Simulation summary

Fe2SeTe (No. 187) by PET-OMat-S (machine-learned potential) => elastic constant C44 13.10 GPa
Cd2AsCl (P3m1) by GGA-PBEsol (remark: doubtful) => elastic constant C44 6.58 GPa, Poisson's ratio (Hill average) 0.400, longitudinal speed of sound in a polycrystal 2.930 km/s, transverse speed of sound in a polycrystal 1.194 km/s, elastic Debye temperature 131.4 K
FeCoNi (No. 156) by PET-OMat-S (machine-learned potential) => elastic constant C44 42.48 GPa, Poisson's ratio (Hill average) 0.348, longitudinal speed of sound in a polycrystal 5.316 km/s, transverse speed of sound in a polycrystal 2.569 km/s, elastic Debye temperature 385.4 K [lab value: FeCoNi (Fm-3m): Poisson's ratio = 0.35 (polycrystal)]
MgHgZn3S5 (No. 160) by PET-OMAD-S (machine-learned potential) => elastic constant C44 21.05 GPa, Poisson's ratio (Hill average) 0.337, longitudinal speed of sound in a polycrystal 4.638 km/s, transverse speed of sound in a polycrystal 2.302 km/s, elastic Debye temperature 278.8 K
Na2TaNbO6 (R3) by SevenNet-l3i5 (machine-learned potential) => elastic constant C44 41.61 GPa, highest zone-centre vibration of the computed cell 892.0 cm⁻¹, Poisson's ratio (Hill average) 0.295, longitudinal speed of sound in a polycrystal 5.655 km/s, transverse speed of sound in a polycrystal 3.048 km/s, elastic Debye temperature 437.7 K
Ni3Cu3Sn2 (No. 187) by MACE-MPA-0 (machine-learned potential) => elastic constant C44 49.64 GPa, Poisson's ratio (Hill average) 0.330
InGa3Al2P6 (No. 156) by PET-OMat-S (machine-learned potential) => elastic constant C44 36.59 GPa, Poisson's ratio (Hill average) 0.255, Vickers hardness (empirical estimate) 6.544 GPa
Hf2ZrCN2 (No. 139) by MACE-MPA-0 (machine-learned potential) => elastic constant C44 149.8 GPa
Na2Li2TaNb3O12 (No. 146) by MACE-MPA-0 (machine-learned potential) => elastic constant C44 38.21 GPa, highest zone-centre vibration of the computed cell 894.1 cm⁻¹, energy of mixing from NaLiTa2O6 and NaLiNb2O6 in the R3 structure -0.537 meV/atom, Poisson's ratio (Hill average) 0.281, longitudinal speed of sound in a polycrystal 5.613 km/s, transverse speed of sound in a polycrystal 3.100 km/s
rhombohedral Bi2Se3 (R-3m) by GFN1-xTB (tight binding) => elastic constant C44 17.64 GPa, Poisson's ratio (Hill average) 0.342
In5As4Sb (No. 160) by SevenNet-0 (machine-learned potential) => elastic constant C44 14.10 GPa, Poisson's ratio (Hill average) 0.338, Vickers hardness (empirical estimate) 2.134 GPa
PbCdSeTe (R3m) by PET-OMat-S (machine-learned potential) => elastic constant C44 15.44 GPa, Poisson's ratio (Hill average) 0.346, longitudinal speed of sound in a polycrystal 2.980 km/s, transverse speed of sound in a polycrystal 1.447 km/s, elastic Debye temperature 157.0 K
InGaSe2 (No. 160) by PET-OMAD-S+D3(BJ) (machine-learned potential) => elastic constant C44 15.05 GPa, Poisson's ratio (Hill average) 0.264
Li3Ag5 (No. 156) by MACE-MPA-0 (machine-learned potential) => elastic constant C44 10.70 GPa
SnSi3 (No. 156) by MACE-MPA-0 (machine-learned potential) => elastic constant C44 28.41 GPa, Poisson's ratio (Hill average) 0.301, longitudinal speed of sound in a polycrystal 5.653 km/s, transverse speed of sound in a polycrystal 3.014 km/s, elastic Debye temperature 347.8 K
WO3 (P4/nmm) by CHGNet 0.3.0 (machine-learned potential) => elastic constant C44 46.56 GPa, Poisson's ratio (Hill average) 0.290, longitudinal speed of sound in a polycrystal 6.386 km/s, transverse speed of sound in a polycrystal 3.474 km/s, elastic Debye temperature 473.5 K [lab value: WO3 (phase not stated): Debye temperature = 380 K (1 to 55 K, calorimetric, heat capacity)]
MgScGaO4 (No. 160) by SevenNet-0 (machine-learned potential) => elastic constant C44 64.80 GPa, Poisson's ratio (Hill average) 0.321, longitudinal speed of sound in a polycrystal 7.437 km/s, transverse speed of sound in a polycrystal 3.817 km/s, elastic Debye temperature 562.4 K
NiAgCu2 (No. 99) by EAM (force field) (remark: doubtful: it relaxed to a cell whose proportions differ from the given one's by over 8%) => elastic constant C44 55.73 GPa, Poisson's ratio (Hill average) 0.381, longitudinal speed of sound in a polycrystal 4.076 km/s, transverse speed of sound in a polycrystal 1.786 km/s, elastic Debye temperature 253.2 K
Cs4RbCa2As3 (I4/mmm) by GGA-PBE => elastic constant C44 7.63 GPa, highest zone-centre vibration of the computed cell 174.1 cm⁻¹, energy of mixing from Rb5Ca2As3 and Cs5Ca2As3 in the I4/mmm structure 4.284 meV/atom, Poisson's ratio (Hill average) 0.255, longitudinal speed of sound in a polycrystal 2.819 km/s, transverse speed of sound in a polycrystal 1.616 km/s
InAlO3 (R32) by MACE-MPA-0 (machine-learned potential) => elastic constant C44 79.94 GPa, highest zone-centre vibration of the computed cell 654.5 cm⁻¹, Poisson's ratio (Hill average) 0.299, longitudinal speed of sound in a polycrystal 7.199 km/s, transverse speed of sound in a polycrystal 3.856 km/s, elastic Debye temperature 579.1 K
gray As (R-3m) by LDA => elastic constant C44 57.16 GPa [lab value: C44 = 22.6 GPa (α-As)]
Ni3AgAl6 (No. 164) by MACE-MPA-0 (machine-learned potential) => elastic constant C44 64.41 GPa, highest zone-centre vibration of the computed cell 409.2 cm⁻¹, energy of mixing from Ag2Al3 and Ni2Al3 in the P-3m1 structure 33.19 meV/atom, Poisson's ratio (Hill average) 0.266, longitudinal speed of sound in a polycrystal 6.633 km/s, transverse speed of sound in a polycrystal 3.744 km/s
CoPdNi (No. 156) by EAM (force field) => elastic constant C44 49.08 GPa, Poisson's ratio (Hill average) 0.344, longitudinal speed of sound in a polycrystal 4.873 km/s, transverse speed of sound in a polycrystal 2.377 km/s, elastic Debye temperature 342.1 K
BaPbSr2Ti4O12 (P4/mmm) by MACE-MPA-0+D3(BJ) (machine-learned potential) => elastic constant C44 107.3 GPa, highest zone-centre vibration of the computed cell 798.7 cm⁻¹, Poisson's ratio (Hill average) 0.256, longitudinal speed of sound in a polycrystal 7.244 km/s, transverse speed of sound in a polycrystal 4.149 km/s, elastic Debye temperature 594.4 K